{"formula": "amorphous InGaZnO4", "case": "O atom (bonded to 3 Ga; 3.65 Å from the defect) at interstitial H (charge +1; as a hydroxyl; nearest metals Ga at 2.4 Å, Ga at 2.6 Å, In at 2.7 Å, In at 2.8 Å and In at 2.8 Å)", "xc": "r2SCAN meta-GGA", "remark": "such values missed their lab check; a learned potential made the glass", "quadrupole coupling C_Q of ¹⁷O [MHz]": 4.64, "field-gradient asymmetry η": 0.28}